Calculations on Hg₂S₆SeZn₅ (space group Imm2) with DFT (PBEsol) yield a formation energy from the elements of -0.62 eV atom⁻¹.

Calculations on BrCsH₂Sn (space group Cm) with DFT (PBEsol) yield a formation energy from the elements of -0.52 eV atom⁻¹.

Calculations on Ba2CaTe3 (space group P-3m1) with SevenNet-l3i5 (machine-learned potential) yield a formation energy from the elements of -1.76 eV atom⁻¹.

With DFT (PBEsol), we obtain for Br₆CaLaNa (space group P3) a formation energy from the elements of -2.06 eV atom⁻¹.

With LAK, we obtain for SrW2Si2C (space group P4/mmm) a formation energy from the elements of -0.15 eV atom⁻¹.

Calculations on C₂Y₃ (space group R3̄m) with optB88-vdW yield a formation energy from the elements of -0.45 eV atom⁻¹.

With HSE06 hybrid DFT, we obtain for CaTe₂Zn (space group P3̄1m) a formation energy from the elements of -0.96 eV atom⁻¹.

With DFT (PBEsol), we obtain for Si₂TiZr₂ (space group P4/mbm) a formation energy from the elements of -0.92 eV atom⁻¹.